Computed values

Within DFT (PBE), CuPt [#187] (remark: doubtful) is found to have a density of states within about 0.2 eV of the Fermi energy of 0.445 states/eV per atom.
Within DFT (PBEsol), Cd3BeO4 [#156] is found to have a density ρ of 6.204 g/cc, a mean NN distance of 1.967 angstrom, a unit-cell parameter a of 3.318 angstrom, a unit-cell parameter c of 11.52 angstrom and a mean bond length between the Cd site and its 4 nearest neighbours of 2.164 angstrom.